## interstitial O in amorphous In-Ga-Zn-O with an In:Ga:Zn atomic ratio of 1:2:1, at a site where it rests at charge 0 as a peroxide ion, with O bonded to Ga at 1.97 Å, Zn at 2.06 Å, and O bonded to In at 2.15 Å, In at 2.16 Å, Fermi level at the conduction band minimum, against ½O2
HSE06 hybrid DFT results
remark: a learned potential made the glass; not checked against measurements, and a related check on crystals missed; a single hole may be bound too weakly; one site in one model
defect formation energy, q = -1: 0.61 eV

## PClBr2 → PBr2 + Cl (gas phase)
r²SCAN-D4//ωB97X-D3(BJ) results
remark: not checked against measurements
ΔE_diss(0 K): 3.17 eV

## adlayer of ScCp on Sc/Si-terminated ScSi(010) (axes c < a < b), slab cell with a surface area of 1.6 nm²
rev-vdW-DF2 results
work function at a coverage of 0.6 per nm²: 3.01 eV
Bader net charge per adsorbed species (mean) at 0.6/nm²: 0.05 e
work function at a coverage of 2.5 per nm²: 3.28 eV
work function at a coverage of 3.1 per nm²: 3.15 eV
work function at a coverage of 3.8 per nm²: 2.88 eV
work function at a coverage of 4.4 per nm²: 3.11 eV

## fluorinated monoclinic ZrO2(-111), with 18.0 F per nm², reaction Zr(HCOO)2* + F* + HCOOH(g) → Zr(HCOO)3* + HF(g) at a top Zr atom (originally bonded to already come out onto the surface, 6.4 Å from its site, and has 6 F), in a rebuilt form of the surface, 1.33 nm² cell
RPBE//r²SCAN+rVV10 results
remark: not checked against measurements; includes a rearrangement of the surface; the surface has many rebuilt forms, and lower ones may exist; the surface is metastable, as it has a lower form
energy of reaction for ligand uptake: 0.64 eV

## 4H-SiC in P63mc, No. 186, Fe(i) defect, energetically preferred configuration in each charge state
DD-r²SCAN results
remark: not checked against measurements
V_rel (q = +2, E_F = VBM): 5.1 Å³
V_rel (q = +2, E_F = CBM): 6.1 Å³
strain derivative of the defect formation energy, dE_f/dε, for biaxial tension in the (001) plane, q = +2, E_F at the VBM: -245 meV/%
dE_f/dε (uniaxial stress ∥ [100], tensile ε > 0, q = +2, E_F = E_VBM): -98 meV/%

## gas-phase oxidative addition Rh(MeCp) + NH3 → RhH(MeCp)(NH2)
r²SCAN-D4//ωB97X-D3(BJ) results
remark: the same calculation in ωB97M-V missed its lab check on activation energies
activation enthalpy at 298 K relative to the separated reactants on the triplet surface: -35.4 kJ/mol

## inward diffusion of C at the Si-terminated NiSi2(111) surface, 2.0 C atoms/nm², from its most stable site on the surface to that up to 2.58 Å deep
BEEF-vdW + harmonic transition-state theory on rescaled rev-vdW-DF2 geometries and vibrations results
remark: not checked against measurements
lg(k/s⁻¹) at 200 °C: 3.9
lg(k/s⁻¹) at 300 °C: 5.5
lg(k/s⁻¹) at 400 °C: 6.7

## a shorted capacitor of polar (Pca21) HfO2 (111) between N-ended WN(0001) electrodes, 6 cation planes thick, NiAs-type WN strained to fit the film, abrupt single-domain model, polarization counted from cubic fluorite
RPBE on r²SCAN+rVV10 geometries results
remark: the same calculation in r2SCAN+rVV10 missed its lab check; the electrode is strained by up to 5.0%; an electrode reconstructed; includes any change in the interface's bonding
change in electron Schottky barrier height on polarization reversal (P away from minus toward the electrode): -0.82 eV

## gaseous C2H, name: ethynyl radical
ωB97M-V without VV10//ωB97X-D3(BJ) results
dipole moment μ: 0.79 D

## IrI4 → IrI3 + I (gas phase)
ωB97M-V//ωB97X-D3(BJ) results
remark: not checked against measurements; a ground state's spin is unsure
ΔE_diss(0 K): 1.69 eV

## F on O's site in amorphous InGaZnO4 of low density (4.75 g/cm³), mean over sites, Fermi level at the conduction band minimum, against ½F2 and ½O2
HISS results
remark: a learned potential made the glass; not checked against measurements; some of its traps are shallow in r2SCAN, and may ionise in a larger cell
defect formation energy, q = -1: -0.10 eV

## monoclinic ZrO2 in P21/c, No. 14, Y(Zr)–Cl(O) complex, charge state +4, 3-fold coordinated O site, C1 symmetry
RPBE at r²SCAN's lattice results
remark: the structure may be metastable in r2SCAN; may depend on the cell's size and k-points
interatomic distance d_Cl–O from the defect Cl, averaged over 2 adjacent O atoms: 1.912 Å

## LiRhAl2 in Fm-3m
r²SCAN+SOC results
remark: not checked against measurements
electron-phonon coupling parameter: 0.410
transport electron-phonon coupling constant λ_tr: 0.429
logarithmic mean phonon energy, ω_log: 19.9 meV

## elementary step *SiCl + *H → *HCl + *Si on the Si-terminated (011) surface of IrSi (b < a < c setting)
optB88-vdW//rev-vdW-DF2 results
remark: the same calculation in rev-vdW-DF2 missed its lab check
ΔE‡ from the separately adsorbed reactants: 1.49 eV

## solid Ru(C12H27P)2(C3H5O3)2(CO)2 (C12H27P has SMILES CCCCP(CCCC)CCCC, C3H5O3 has SMILES COCC(=O)[O-]), molecular solid, C2/c, 2 f.u. per primitive cell
rev-vdW-DF2 results
remark: this method missed its lab check on differences between like compounds; this functional's sublimation energies depend on the pseudopotentials
electronic sublimation energy (no vibrational corrections): 225.6 kJ/mol
ΔH_sub(298 K) estimated as ΔE_static − 2RT: 220.7 kJ/mol
intermolecular cohesive energy (molecules fixed in their crystal conformation): 246.3 kJ/mol
molecular relaxation energy (gas-phase minimum minus isolated molecule at its crystal geometry): -20.7 kJ/mol

## t-ZrO2:Ca (P42/nmc) with 3.12% Ca on the cation sublattice and 1.56% charge-compensating V_O on the O sublattice, lattice-matched to the polar phase's (111) plane under +3% biaxial strain, own minimum-energy orientation, cation disorder from a single Zr31CaO63 SQS
HSE06 on r²SCAN+rVV10 geometries results
remark: not checked against measurements; the tetragonal cell is distorted, and is tetragonal only on average
calculated E_g (counting any defect levels): 5.26 eV